Computed values

PET-MAD-S 1.6 (machine-learned potential) predicts that Hf substituting for Ti (site 1 of 2) in WTi3O8 (Cmmm) (1 in 6) has a substitutional energy of -1.10 eV.
PBEsol gives S$_{\mathrm{N}}$ in orthorhombic N$_{2}$OSi$_{2}$ (Cmc2$_{1}$) (1 in 12) (remark: doubtful: it includes the strain energy of another functional's geometry) a substitutional energy of 4.89 eV.
LDA predicts that Ta$_{\mathrm{W}}$ in tetragonal tungsten boride (W$_{2}$B) (I4/mcm) (1 in 16) (remark: doubtful: it includes the strain energy of another functional's geometry) has a substitutional energy of -0.55 eV.
r2SCAN predicts that As$_{\mathrm{Ge}}$ in tetragonal ordered Sn$_{0.25}$Si$_{0.25}$Ge$_{0.5}$ (P$\bar{4}$m2) (1 in 16) has a substitutional energy of 0.42 eV.
SevenNet-l3i5 (machine-learned potential) predicts that Zn$_{\mathrm{W}}$ in W (1 in 32) has a substitutional energy of 1.11 eV.
LDA predicts that Te$_{\mathrm{S}}$ in CdI2-type HfS$_{2}$ (1 in 18) (remark: doubtful: it includes the strain energy of another functional's geometry) has a substitutional energy of 1.50 eV.
PBEsol predicts that Lu substituting for La in RbLaS2 (R-3m) (1 in 7) has a substitutional energy of 0.39 eV.
SevenNet-l3i5+D3(BJ) (machine-learned potential) predicts that Pb$_{\mathrm{Ga}}$ (next to 2 P and 2 Sb) in orthorhombic AlGa$_{2}$P$_{2}$Sb (Imm2) (under -2.25% of biaxial strain in the (001) plane ({001} on the underlying tetragonal axes), 1 in 10) has a substitutional energy of 1.28 eV.
PBE gives Pb$_{\mathrm{Sr}}$ in cubic O$_{3}$SrTi (1 in 8) a substitutional energy of 4.31 eV.
PBE gives Cu$_{\mathrm{Pt}}$ in hexagonal barium platinum antimonide (BaPtSb) (P$\bar{6}$m2) (1 in 8) a substitutional energy of 0.68 eV.
PBE+D3 gives Si$_{\mathrm{Al}}$ in tetragonal potassium aluminum telluride (KAlTe$_{2}$) (I4/mcm) (under -2% of biaxial strain in the (001) plane, 1 in 8) (remark: doubtful: it includes the strain energy of another functional's geometry) a substitutional energy of 1.96 eV.
PBE+D3(BJ) gives Sb$_{\mathrm{Mg}}$ in ilmenite-type MgO$_{3}$Sn (R$\bar{3}$) (1 in 8) (remark: doubtful: it includes the strain energy of another functional's geometry) a substitutional energy of 5.81 eV.
PBE predicts that Sn substituting for As in Ag3AsO4 (P-43n) (1 in 4) has a substitutional energy of 0.98 eV.
PBEsol predicts that Mg$_{\mathrm{Ni}}$ (4-fold site) in tetragonal nickel sulfide (Ni$_{3}$S$_{4}$) (I4$_{1}$/amd) (1 in 12) has a substitutional energy of -0.34 eV.
PBEsol gives Al$_{\mathrm{Pb}}$ (next to 3 S and 3 Se) in monoclinic ordered PbS$_{0.4}$Se$_{0.6}$ (C2/m) (1 in 15) (remark: doubtful: it includes the strain energy of another functional's geometry) a substitutional energy of 0.20 eV.
RPBE predicts that P$_{\mathrm{S}}$ in hexagonal SZn (1 in 18) (remark: doubtful: it includes the strain energy of another functional's geometry) has a substitutional energy of 2.32 eV.